Computed values

| formula | case | functional | shortest bond from adsorbate O to surface Rh [Å] | O-H bond length within the adsorbate [Å] |
|---|---|---|---|---|
| OH on the (111) surface of rhodium precovered with 6.0 chlorine atoms per nm² | 1.01 nm² cell | rev-vdW-DF2 | 2.09 | 0.98 |